Simulation summary

TlAl(CO<sub>3</sub>)<sub>2</sub> in R-3; r²SCAN; magnetic moment 0.0 μB per atom
monticellite (CaMgSiO4) in Pnma; r²SCAN; magnetic moment 0.0 μB per atom
wurtzite LaN; r2SCAN+rVV10; magnetic moment 0.0 μB per atom
TiGeO<sub>3</sub> in R-3; HSE06+D3; magnetic moment 0.0 μB per atom
Rb<sub>2</sub>HgSnSe<sub>4</sub> in I-42m; r²SCAN; magnetic moment 0.0 μB per atom
LaMgGa in P-62m; r2SCAN+rVV10; magnetic moment 0.0 μB per atom
Y<sub>2</sub>ScN<sub>3</sub> in P-3m1; r²SCAN; magnetic moment 0.0 μB per atom
Pd<sub>3</sub>Au<sub>7</sub> in C2/m; r²SCAN; magnetic moment 0.0 μB per atom